First-principles data

1. alpha-quartz SiO2 [P3221], B on Si's site, net spin 2 μB at charge +1 and 1 μB at charge 0, in a metastable form at charge 0: r²SCAN (remark: the same atoms are lower as another defect; one charge would lose its carrier to a band; from an extrapolated curve; such values missed their lab check) relaxation energy in charge state +1, from the equilibrium geometry of charge state 0 0.56 eV, Huang–Rhys factor in charge state +1, starting from the geometry of charge state 0 15
2. diamond cubic elemental silicon, platinum at a substitutional site (Pt_{Si}), total magnetic moment 1 μB for q = +1 and 0 μB for q = 0: HSE (remark: the spin is unsure; such values missed their lab check) relaxation energy in charge state +1, from the equilibrium geometry of charge state 0 0.15 eV, Huang–Rhys factor in charge state +1, starting from the geometry of charge state 0 12, effective phonon energy ħΩ in charge state +1, along the +1/0 configuration coordinate 12 meV, relaxation energy in charge state 0, from the equilibrium geometry of charge state +1 0.18 eV, Huang–Rhys factor in charge state 0, starting from the geometry of charge state +1 9.5, effective phonon energy ħΩ in charge state 0, along the +1/0 configuration coordinate 19 meV